Calculated properties

DFT-HSE06 gives La2Ti3O9 (space group P21) a calculated band gap of 4.4 eV.
DFT-r2SCAN predicts that HfTi4Nb (space group P21/m) has a field gradient Vzz (Hf) of -6.00 ×10²¹ V/m², a field gradient's asymmetry (Hf) of 0.18, a quadrupole coupling size (Hf) of 489 MHz, a highest NQR line (Hf) of 104 MHz, a field gradient Vzz (Nb) of 4.95 ×10²¹ V/m² and a field gradient's asymmetry (Nb) of 0.35.
DFT-r2SCAN predicts that Zn2Ga10Sn (space group Fmmm) has an electrons per atom (filled shells, Sn 5s) of 1.7, a band centre from the Fermi level (filled shells, Sn 5s) of -6.23 eV, an electrons per atom (filled shells, Sn 5p) of 2.3 and a band centre from the Fermi level (filled shells, Sn 5p) of -2.90 eV.
DFT-r2SCAN gives Hf4Fe5Al (space group P4/mmm) a plasma frequency of 3.11 eV, a rms Fermi velocity of 4.44 ×10⁵ m/s, a resistivity times mean free path of 24.4 ×10⁻¹⁶ Ω m², a lowest plasma frequency of 1.25 eV, a highest plasma frequency of 3.71 eV and a resistivity times mean free path along best axis of 17.6 ×10⁻¹⁶ Ω m².